First-principles data

r2SCAN run on Sr2MgPt4Sn3 intermetallic (space group P-4m2, no. 115) finished: electronic DOS at the Fermi energy = 0.51 per eV per atom
r2SCAN shifted to the HSE06 gap run on K2SbF5 (space group Cmcm) finished: long-wavelength refractive index = 1.55, electronic part of the relative permittivity (εel) = 2.40, RI at 589 nm = 1.57, long-wavelength birefringence = 0.060, birefringence value (Δn) at λ = 589 nm = 0.067, Abbe number = 43
r2SCAN+rVV10 run on lead gold chloride (PbAu2Cl8) (space group I422, no. 97) finished: calculated Eg (direct) = 1.59 eV, calculated Eg (with SOC) = 1.39 eV
r2SCAN+rVV10 run on C16H15N3OS (space group P-1, no. 2) finished: energy spacing of the two uppermost valence bands = 0.00 eV
r2SCAN run on BaAuGa2Sn (space group Imm2) finished: mass per unit volume = 8.03 g/cc
r2SCAN+rVV10 run on CuAgGa2Po2Se2 (space group C2, no. 5) finished: EFG Vzz (Cu) = -2.40 ×10²¹ V/m², electric field gradient asymmetry η at the copper nucleus = 0.01, magnitude of the Cu quadrupole coupling constant = 12.8 MHz, maximum copper nuclear quadrupole resonance (NQR) frequency = 6.39 MHz, EFG Vzz (Ag) = -5.10 ×10²¹ V/m², electric field gradient asymmetry η at the silver nucleus = 0.47
r2SCAN run on Ba8In2P (space group C2/m) finished: elastic constant C46 = 1.0 GPa
r2SCAN run on La2Cu4InGe3 (space group P-4m2) finished: absorptive part ε2 of the interband dielectric function averaged from 800 to 2500 nm = 25
HSE06 run on BaMn2AsN2 (space group P-1) finished: calculated Eg (direct) = 0.62 eV
r2SCAN run on potassium strontium iridium oxide (KSrIrO3) (space group C2/m, no. 12) finished: E_form = -1.77 eV per atom
r2SCAN+rVV10 run on C10H6Br2 (space group Pnma, no. 62) finished: mean Bader atomic volume of carbon = 10.9 Å^3, mean Bader atomic volume of hydrogen = 6.4 Å^3, mean Bader atomic volume of bromine = 36.5 Å^3
r2SCAN run on lead europium fluoride (PbEuF7) (space group P21, no. 4) finished: E_form = -2.93 eV per atom
r2SCAN run on Ba3B6O11F2 (space group P21, no. 4) finished: band gap pressure coefficient = 71.3 meV/GPa, calculated hydrostatic deformation potential of the gap (dE_g/dlnV) = -6.42 eV, calculated volume deformation potential of the minimum direct band gap = -6.42 eV, K = 90.0 GPa
r2SCAN run on La2NiPdCu intermetallic (space group P21/m, no. 11) finished: bulk modulus = 55 GPa
r2SCAN+rVV10 run on C12H9BrN2 (space group P-1) finished: per-atom electron population of the occupied Br(4p) states = 5.7, band center ε_4p − E_VBM of occupied Br states = -0.18 eV
r2SCAN run on magnesium manganese carbide (MgMn2C) (space group P63/mmc, no. 194) finished: absorptive part of the interband relative permittivity at 3 eV = 10, absorptive part of the interband relative permittivity at 5 eV = 9.4
r2SCAN run on La8PdCu2 (space group C2/m) finished: EFG Vzz (Pd) = 4.53 ×10²¹ V/m², electric field gradient asymmetry η at the palladium nucleus = 0.27, magnitude of the Pd quadrupole coupling constant = 72.3 MHz, maximum palladium nuclear quadrupole resonance (NQR) frequency = 21.4 MHz, EFG Vzz (Cu) = 3.05 ×10²¹ V/m², electric field gradient asymmetry η at the copper nucleus = 0.98
r2SCAN+U run on rubidium beryllium molybdenum fluoride (RbBe2MoF8) (space group R-3, no. 148) finished: calculated Eg (direct) = 5.33 eV
r2SCAN run on RuZn2Al (space group Immm) finished: EFG Vzz (Ru) = -7.03 ×10²¹ V/m², electric field gradient asymmetry η at the ruthenium nucleus = 0.01, magnitude of the Ru quadrupole coupling constant = 78.1 MHz, maximum ruthenium nuclear quadrupole resonance (NQR) frequency = 23.4 MHz, EFG Vzz (Zn) = -3.36 ×10²¹ V/m², electric field gradient asymmetry η at the zinc nucleus = 0.16
HSE06 run on Au(AsF6)F (space group P21/c, no. 14) finished: calculated Eg (direct) = 2.88 eV, calculated Eg (with SOC) = 2.67 eV
r2SCAN run on orthorhombic strontium zirconium trioxide (space group Pnma, no. 62) finished: mean Bader atomic volume of strontium = 16.4 Å^3, mean Bader atomic volume of zirconium = 9.9 Å^3, mean Bader atomic volume of oxygen = 14.4 Å^3
r2SCAN run on ZrIn2Al (space group I4/mmm) finished: shortest In–In distance = 2.93 Å, shortest Zr–Al bond length = 2.93 Å
r2SCAN run on yttrium nickel gold germanide (Y2Ni4AuGe3) (space group P-4m2, no. 115) finished: per-atom electron population of the occupied Y(4d) states = 2.1, barycentre of the filled part of the Y 4d band referenced to the Fermi energy = -2.74 eV, per-atom electron population of the occupied Ni(3d) states = 8.9, barycentre of the filled part of the Ni 3d band referenced to the Fermi energy = -1.95 eV, per-atom electron population of the occupied Au(5d) states = 9.6, barycentre of the filled part of the Au 5d band referenced to the Fermi energy = -5.32 eV
r2SCAN+rVV10 run on ordered Mg0.75Cd0.25Te (space group P-4m2, no. 115) finished: modulus of elasticity in shear = 13.2 GPa, Young's modulus = 35.7 GPa, Poisson ratio = 0.35, mass per unit volume = 4.29 g/cc, K = 39.5 GPa, universal anisotropy index A^U = 0.99
r2SCAN+U run on calcium cobalt oxide (Ca2Co3O8) (space group P63mc, no. 186) finished: in-plane electron effective mass m*ab = 1.7 m_0
r2SCAN run on Mg4Ag5Au intermetallic (space group C2/m, no. 12) finished: modulus of elasticity in shear = 25.8 GPa, Young's modulus = 69.8 GPa, Poisson ratio = 0.35, mass per unit volume = 7.81 g/cc, K = 80.0 GPa, universal anisotropy index A^U = 6.6
r2SCAN+U+rVV10 run on CsTl2CrCl6 (space group P21/c) finished: EFG Vzz (Cr) = 0.69 ×10²¹ V/m², electric field gradient asymmetry η at the chromium nucleus = 0.43, magnitude of the Cr quadrupole coupling constant = 2.50 MHz, maximum chromium nuclear quadrupole resonance (NQR) frequency = 1.29 MHz
r2SCAN run on chromium cobalt boride (Cr2CoB2) (space group P4/mbm, no. 127) finished: volume = 8.9 A^3/atom
r2SCAN run on Nb2CoAu (space group P4/mmm) finished: total magnetic moment per atom = 0.00 μ_B/atom
r2SCAN run on LiCu2AsS4 (space group I-42m) finished: volume = 18.8 A^3/atom
r2SCAN+rVV10 run on Ba2RhN (space group P4/mmm) finished: real permittivity ε′ at 633 nm = -0.73, dielectric loss factor ε″ at 633 nm wavelength = 13
r2SCAN shifted to the HSE06 gap run on Nd3CuSnS7 (space group P63) finished: ordinary refractive index at 589 nm = 2.78, index of refraction along c at a wavelength of 589 nm = 2.70